DFT results

When the reaction AlH3(N(CH3)3)* → AlH3* + N(CH3)3* on Al/Co-terminated CoAl(110) precovered with 3.3 CH2CHCH2 per nm² (0.91 nm² cell) is calculated with rev-vdW-DF2 (remark: this method missed its lab check on clean surfaces' barriers; the clean surface was searched harder than the layer; only an estimate, as no saddle converged), the energy of the transition state less that on the clean surface, both relative to the gas is 0.37 eV.

We ran optB88-vdW//rev-vdW-DF2 on the reaction Ru(tmm)(CO)3* → Ru(tmm)(CO)2* + CO* on Al-terminated RuAl(100) precovered with 5.0 C2H5 per nm² (1.61 nm² cell, tmm: trimethylenemethane) (remark: the same calculation in rev-vdW-DF2 missed its lab check on clean surfaces' barriers; DFT didn't follow the whole path; it binds differently on the clean surface) and found that its energy of the transition state less that on the clean surface, both relative to the gas is 2.80 eV.

We ran optB88-vdW//rev-vdW-DF2 on the reaction CH3CH2OH* → CH3CH2O* + H* on Ir(111) precovered with 1.9 hfac per nm² (1.61 nm² cell, hfac: hexafluoroacetylacetonate) (remark: the same calculation in rev-vdW-DF2 missed its lab check on clean surfaces' barriers; the clean surface's cell may differ in width) and found that its energy of the transition state less that on the clean surface, both relative to the gas is -0.08 eV.

We ran optB88-vdW//rev-vdW-DF2 on the reaction Ti(N(CH3)2)2Cl2* → Ti(N(CH3)2)2Cl* + Cl* on Al-terminated Al3Ti(110) precovered with 5.0 C2H5 per nm² (A = 1.4 nm²) (remark: the same calculation in rev-vdW-DF2 missed its lab check on clean surfaces' barriers; only an estimate, as no saddle converged; it binds differently on the clean surface) and found that its energy of the transition state less that on the clean surface, both relative to the gas is 1.97 eV.

When HCOOH* dissociation to HCOO* and H* on Ru(0001) with 1.9 preadsorbed methylcyclopentadienyl groups per nm² (A = 1.59 nm²) is calculated with rev-vdW-DF2 (remark: this method missed its lab check on clean surfaces' barriers; the clean surface's cell may differ in width), the energy of the transition state less that on the clean surface, both relative to the gas is -0.05 eV.

When the reaction Rh(EtCp)(cod)* → Rh(cod)* + (EtCp)* on Rh(111) precovered with 5.7 CO per nm² (1.57 nm² cell, cod: 1,5-cyclooctadiene) is calculated with RPBE//rev-vdW-DF2 (remark: the clean surface's value is doubtful; the saddle is mainly another motion than the bond's breaking), the energy of the transition state less that on the clean surface, both relative to the gas is -0.90 eV.

We ran r²SCAN+rVV10//rev-vdW-DF2 on the reaction SiH3Cl* → SiH2Cl* + H* on Ni/Si-terminated NiSi(111) precovered with 7.8 Ni per nm² (1.16 nm² cell) (remark: the same calculation in rev-vdW-DF2 missed its lab check on clean surfaces' barriers; the saddle is mainly another motion than the bond's breaking; it binds differently on the clean surface; the clean surface's value is doubtful) and found that its energy of the transition state less that on the clean surface, both relative to the gas is -1.68 eV.

We ran RPBE//rev-vdW-DF2 on the reaction Si2H6* + F* → SiH3SiH2* + HF* on Si-terminated MnP-type RhSi(011) (axes b < a < c) precovered with 10.1 F per nm² (A = 1.58 nm²) (remark: the layer has a lower arrangement that the search missed; the barrier may be too high, as the path starts above the reactants' lowest state; the surface itself rearranges; the layer rearranges into a lower form than its reference; may include a further rebuilding of the surface; a lower path, on which other bonds change too, may exist; the clean surface was searched harder than the layer; the clean surface's value is doubtful) and found that its energy of the transition state less that on the clean surface, both relative to the gas is 2.63 eV.

We ran optB88-vdW//rev-vdW-DF2 on SiH3CH3* → CH3* + SiH3* on Si-terminated NbSi2(10-12) with 7.8 CH3O nm⁻² preadsorbed (A = 1.53 nm²) (remark: the same calculation in rev-vdW-DF2 missed its lab check on clean surfaces' barriers; the surface itself rearranges; the layer rearranges into a higher form than its reference, and a lower one may exist; the clean surface was searched harder than the layer; only an estimate, as no saddle converged; it binds differently on the clean surface) and found that its energy of the transition state less that on the clean surface, both relative to the gas is 1.53 eV.

We ran optB88-vdW//rev-vdW-DF2 on the reaction Si3H8* + F* → SiH3SiH2SiH2* + HF* on Si-terminated TaSi2(10-12) precovered with 15.7 F per nm² (A = 1.53 nm²) (remark: the same calculation in rev-vdW-DF2 missed its lab check on clean surfaces' barriers; the layer has a lower arrangement that the search missed; the barrier may be far too high, as the path may not begin at the reactant's lowest pose; the surface itself rearranges; the layer rearranges into a higher form than its reference, and a lower one may exist; the search may have missed a lower arrangement of the layer; may include a further rebuilding of the surface; the clean surface was searched harder than the layer; it binds differently on the clean surface; the clean surface's value is doubtful) and found that its energy of the transition state less that on the clean surface, both relative to the gas is 1.31 eV.

We ran rev-vdW-DF2 on the reaction Ni(CO)4* → Ni(CO)3* + CO* on Si-terminated NiSi2(111) precovered with 5.2 I per nm² (1.15 nm² cell) (remark: this method missed its lab check on clean surfaces' barriers; only an estimate, as no saddle converged; it binds differently on the clean surface) and found that its energy of the transition state less that on the clean surface, both relative to the gas is 0.46 eV.

We ran optB88-vdW//rev-vdW-DF2 on the reaction Mo(PhEt)2* → Mo(PhEt)* + PhEt* on Mo(321) precovered with 9.0 NH per nm² (1.67 nm² cell, PhEt: ethylbenzene) (remark: the same calculation in rev-vdW-DF2 missed its lab check on clean surfaces' barriers; the saddle has no imaginary mode on a rigid slab; the layer rearranges into a higher form than its reference, and a lower one may exist; the search may have missed a lower arrangement of the layer; getting through the layer probably has a higher barrier; it binds differently on the clean surface) and found that its energy of the transition state less that on the clean surface, both relative to the gas is 4.72 eV.

When the reaction C2H2* → CHC* + H* on Ni-terminated δ-Ni2Si(100) (axes b < a < c) precovered with 19.1 Si per nm² (A = 1.05 nm²) is calculated with rev-vdW-DF2 (remark: this method missed its lab check on clean surfaces' barriers; the surface itself rearranges; only an estimate, as no saddle converged), the energy of the transition state less that on the clean surface, both relative to the gas is -0.14 eV.

When dissociation of adsorbed Si3H8 into SiH3SiHSiH3* and H* on the Co/Si-terminated (100) surface of CoSi at an EtCp precoverage of 1.9 nm⁻² (A = 1.56 nm²) is calculated with optB88-vdW//rev-vdW-DF2 (remark: the same calculation in rev-vdW-DF2 missed its lab check on clean surfaces' barriers; the barrier may be too high, as the path starts above the reactants' lowest state; the clean surface's cell may differ in width; the clean surface's value is doubtful), the energy of the transition state less that on the clean surface, both relative to the gas is 0.76 eV.

We ran optB88-vdW//rev-vdW-DF2 on the reaction Pt(CH2CHCH2)2* → Pt(CH2CHCH2)* + CH2CHCH2* on Si-terminated PtSi(011) (axes b < a < c) precovered with 15.8 Si per nm² (A = 1.58 nm²) (remark: the same calculation in rev-vdW-DF2 missed its lab check on clean surfaces' barriers; the barrier may be far too high, as the path may not begin at the reactant's lowest pose; the surface itself rearranges; the search may have missed a lower arrangement of the layer; it binds differently on the clean surface) and found that its energy of the transition state less that on the clean surface, both relative to the gas is 0.96 eV.

When the reaction Cu(hfac)(vtms)* → Cu(CF3C(O)CC(CF3)O)(vtms)* + H* on Al-terminated θ-CuAl2(001) precovered with 21.9 Cu per nm² (1.83 nm² cell, hfac: hexafluoroacetylacetonate, vtms: vinyltrimethylsilane, SiC5H12) is calculated with rev-vdW-DF2 (remark: this method missed its lab check on clean surfaces' barriers; the surface itself rearranges; counts from the reactant's rearranged layer; the top may be too high, as its layer is in a higher form than the reactant's; the layer is metastable; the clean surface was searched harder than the layer; it binds differently on the clean surface), the energy of the transition state less that on the clean surface, both relative to the gas is 1.28 eV.

We ran optB88-vdW//rev-vdW-DF2 on the reaction Sc(acac)3* → Sc(CH3C(O)CHC(CH2)O)(acac)2* + H* on Al/Sc-terminated Al3Sc(111) precovered with 4.9 CH3 per nm² (2.03 nm² cell, acac: acetylacetonate) (remark: the same calculation in rev-vdW-DF2 missed its lab check on clean surfaces' barriers; it binds differently on the clean surface) and found that its energy of the transition state less that on the clean surface, both relative to the gas is 1.75 eV.

We ran r²SCAN+rVV10//rev-vdW-DF2 on dissociation of adsorbed Si2Cl6 into SiCl2SiCl3* and Cl* on Si-terminated MoSi2(112) (tetragonal phase) bearing 1.8 C6H6 per nm² (A = 1.65 nm²) (remark: the same calculation in rev-vdW-DF2 missed its lab check on clean surfaces' barriers; the clean surface's cell may differ in width; the clean surface's value is doubtful; it binds differently on the clean surface) and found that its energy of the transition state less that on the clean surface, both relative to the gas is 0.14 eV.

We ran optB88-vdW//rev-vdW-DF2 on the reaction TiI4* → TiI3* + I* on Si-terminated C54-TiSi2(111) precovered with 8.8 CH3 per nm² (1.36 nm² cell) (remark: the same calculation in rev-vdW-DF2 missed its lab check on clean surfaces' barriers; the surface itself rearranges; the layer rearranges into a higher form than its reference, and a lower one may exist; may include a further rebuilding of the surface; it binds differently on the clean surface; the clean surface's value is doubtful) and found that its energy of the transition state less that on the clean surface, both relative to the gas is 2.20 eV.

We ran rev-vdW-DF2 on SiH3Cl(ads) → SiH3(ads) + Cl(ads) on Si-terminated CoSi2(111), iPr-dad-precovered at 0.7 nm⁻² (1.49 nm² cell, iPr-dad: 1,4-diisopropyl-1,4-diazabutadiene) (remark: this method missed its lab check on clean surfaces' barriers; the clean surface's cell may differ in width; it binds differently on the clean surface) and found that its energy of the transition state less that on the clean surface, both relative to the gas is -0.05 eV.

When the elementary step WF6* → WF5* + F* on the Si termination of tetragonal WSi2(112) at 6.4 nm⁻² Cl precoverage (A = 1.24 nm²) is calculated with rev-vdW-DF2 (remark: this method missed its lab check on clean surfaces' barriers; the layer has a lower arrangement that the search missed; the surface itself rearranges; may include a further rebuilding of the surface; it binds differently on the clean surface; the clean surface's value is doubtful), the energy of the transition state less that on the clean surface, both relative to the gas is 1.19 eV.

We ran r²SCAN+rVV10//rev-vdW-DF2 on the reaction AlH(CH3)2* → AlH(CH3)* + CH3* on Al/Ir-terminated IrAl(110) precovered with 7.8 Cl per nm² (1.02 nm² cell) (remark: the same calculation in rev-vdW-DF2 missed its lab check on clean surfaces' barriers; the saddle has no imaginary mode on a rigid slab; the surface itself rearranges; the layer rearranges into a higher form than its reference, and a lower one may exist; the barrier may be too low, as DFT didn't follow the whole path; it binds differently on the clean surface) and found that its energy of the transition state less that on the clean surface, both relative to the gas is 1.43 eV.

We ran optB88-vdW//rev-vdW-DF2 on the reaction TiBr4* → TiBr3* + Br* on Al-terminated γ-TiAl(110) precovered with 6.6 C2H5 per nm² (A = 1.37 nm²) (remark: the same calculation in rev-vdW-DF2 missed its lab check on clean surfaces' barriers; the barrier may be too high, as the path starts above the reactants' lowest state; the surface itself rearranges; the layer rearranges into a higher form than its reference, and a lower one may exist; may include a further rebuilding of the surface; it binds differently on the clean surface) and found that its energy of the transition state less that on the clean surface, both relative to the gas is 3.36 eV.